First-principles data

PBEsol predicts that a sheet of HfSSe (ε_biax = -0.5% in plane) (remark: without LO-TO splitting) has a top zone-centre optical mode of 313 1/cm.